First-principles data

triclinic NbBi2Sb in P1, no. 1; r2SCAN+rVV10; formation enthalpy -0.1 eV atom⁻¹